{"compound": "InPt2Y (010)", "space_group": "P21/m", "system": "4.4 Å thick film", "method": "HSE06", "remark": "doubtful", "density of states within about 0.2 eV of the Fermi energy [states/eV per atom]": 0.358}
{"compound": "NbCoNiAl", "space_group": "F-43m", "system": "(110) surface, 6.3 Å film", "method": "PBEsol", "density of states within about 0.2 eV of the Fermi energy [states/eV per atom]": 0.744, "largest local magnetic moment (spin contribution) [Bohr magnetons]": 0.000}